PBEsol predicts that Ti₄IrCu in P4/mmm, #123 has a calculated bandgap energy of 0.00 eV.